First-principles data

The reaction O-H* + HfCl4 → O-HfCl3* + HCl at a full inhibitor layer of 1,2,4-triazole (bound by triazole + OH* → C2H2N3* + H2O; 3.4 per nm²), less one molecule per cell, on amorphous SiO₂ with 4.1 OH/nm² (surface cell area 1.45 nm², p = 10 Pa) was studied in transition-state theory on r2SCAN+rVV10 (remark: not checked against measurements; one patch of a glass that a learned potential made; the slab has a lower form; with estimated vibrations), where its kB T² d ln k/dT for the reaction from the adsorbed state at 250 °C equals 0.77 eV, its log10(A / s⁻¹) for the reaction from the adsorbed state at 250 °C equals 13.1, its log10(k/s⁻¹) from the adsorbed state at 250 °C equals 5.7, its log10(k_rev/s⁻¹) at 250 °C equals 6.3, its kB T² d ln k_des/dT for the gaseous product at 250 °C equals 0.37 eV and its log10 of the prefactor of desorption of the gaseous product in s⁻¹ at 250 °C equals 15.6.